First-principles data

Formula; Method; Remark; Computed Eg,ins [eV]
amorphous Al0.5Y0.5O1.09N0.27/4H-SiC insulator-semiconductor interface; dielectric-dependent PBE0; a learned potential made the glass; 4.891
amorphous Ta0.7Y0.3O2.2/Ge insulator-semiconductor interface; dielectric-dependent PBE0; "a learned potential made the glass; this method failed its lab check"; 5.854
amorphous B0.8Mg0.2O1.2N0.13 on GaN; dielectric-dependent PBE0; a learned potential made the glass; 8.235
amorphous Zr0.6Nb0.4O2.2/GaN insulator-semiconductor interface; dielectric-dependent PBE0; a learned potential made the glass; 5.256